Simulation summary

| Crystal | System | Theory | Remark | Core-level Mo 3d5/2 binding energy (from the Fermi level, calibrated to one measured line) [eV] | Core-level Mo 3d5/2 binding-energy shift (relative to the substrate's own line) [eV] | Initial-state part of the Mo 3d5/2 shift (relative to the substrate's own line) [eV] | Final-state (screening) part of the Mo 3d5/2 shift (relative to the substrate's own line) [eV] |
|---|---|---|---|---|---|---|---|
| Mo(110) slab with a p(2×1) array of O adatoms in threefold-coordinated hollows (½ monolayer) | surface Mo atom (bonded to 2 O and 10 Mo, and to Cl of the adsorbate; 1.1 Å below the adsorbate-free surface's top heavy atom; one of 2 alike) beside reacted TaCl5 (split into Cl4Ta (on Mo and O) and Cl (on Mo)), coverage 0.89 × 10¹⁴ cm⁻² | r²SCAN ΔSCF on r²SCAN+rVV10 geometries | its lab check passed, but had no case like this; other products may be lower | 228.28 | 0.39 | 0.45 | -0.06 |